## indium gallium oxide (amorphous, 3 In per 1 Ga), In atom (bonded to 5 O; 2.98 Å from the defect) at an O vacancy holding one H (charge -1; as H on metal; the missing O was bonded to 3 In and 1 Ga; nearest metals Ga at 1.3 Å, In at 1.7 Å, In at 2.6 Å, In at 2.6 Å and In at 3.7 Å)
r2SCAN results
remark: not checked against measurements; a learned potential made the glass; metals trap two of the electrons, and in HSE06 such forms are almost never as stable as charge +1; without the cell's charged background, about 0.2 eV higher per unit of positive charge; with the core hole its sign may differ
initial-state In 1s binding-energy shift (relative to its element's mean in the defect-free film): -0.24 eV
initial-state In 1s binding-energy shift (relative to the same atom without the defect): -0.21 eV

## InGaZnO4 with an amorphous structure, In atom (bonded to 5 O; 3.84 Å from the defect) at an O vacancy holding one H (charge -1; as H on metal; the missing O was bonded to 1 In and 2 Ga; nearest metals Ga at 1.5 Å, Zn at 1.6 Å, Zn at 2.3 Å, Ga at 2.5 Å and Ga at 3.0 Å)
r2SCAN results
remark: not checked against measurements; a learned potential made the glass; metals trap two of the electrons, and in HSE06 such forms are almost never as stable as charge +1; without the cell's charged background, about 0.2 eV higher per unit of positive charge; with the core hole its sign may differ
initial-state In 1s binding-energy shift (relative to its element's mean in the defect-free film): 0.40 eV
initial-state In 1s binding-energy shift (relative to the same atom without the defect): -0.11 eV